Simulation summary

Task: estimate the r2SCAN result for Ti$_{2}$GaAl$_{5}$ (space group Pbam, orthorhombic).
Answer: elastic modulus c$_{44}$ 81.5 GPa, elastic modulus c$_{55}$ 81.5 GPa and elastic modulus c$_{66}$ 68.3 GPa

Q: What does r2SCAN give for Sc$_{6}$As$_{5}$S (space group C2/m, monoclinic)?
A: The G is 65.1 GPa, the tensile modulus is 159 GPa, the Poisson's ratio (μ) is 0.22, the density ρ is 4.67 g/cc, the bulk modulus is 93.9 GPa and the universal anisotropy index A^U is 0.29.

Q: What does r2SCAN give for YbMgSi (space group Pnma, orthorhombic)?
A: The NN Mg–Si separation is 2.71 Å and the NN Yb–Si separation is 3.02 Å.

Task: estimate the r2SCAN result for Sr$_{2}$MgIr$_{3}$Sb$_{4}$ (space group P$\bar{4}$m2, tetragonal).
Answer: mean Bader atomic volume of strontium 19.0 Å^3, mean Bader atomic volume of magnesium 6.5 Å^3, mean Bader atomic volume of iridium 27.0 Å^3 and mean Bader atomic volume of antimony 26.5 Å^3